Simulation summary

When an O atom (neighbours Ga at 1.93 Å (which has 4 O), Ga at 1.95 Å (5 O), Ga at 1.95 Å (3 O), Zn at 2.37 Å (6 O); 2.67 Å from the defect) at an O vacancy (charge 0; the missing O was bonded to 3 Ga; nearest metals Ga at 1.5 Å, Ga at 1.6 Å, Ga at 2.8 Å, Ga at 3.1 Å and Ga at 3.7 Å) in amorphous Ga-Zn-O with Ga:Zn = 5:1 (convolved with a 1 eV broadening function, energies calibrated on the observed peak of ZnO) is calculated with r2SCAN with a full core hole (remark: such values missed their lab check; a learned potential made the glass), the photon energy at which the O K-edge absorption cross section first reaches 0.25 Mb is 532.89 eV, the O K-edge XAS centroid (528–548 eV) is 538.57 eV, the location of the 1st of 3 maxima in the O K-edge absorption cross-section is 534.3 eV, the absorption peak position E_peak at the O K edge (peak 2 of 3) is 537.6 eV and the E_peak (O K-edge absorption, peak 3 of 3) is 539.8 eV.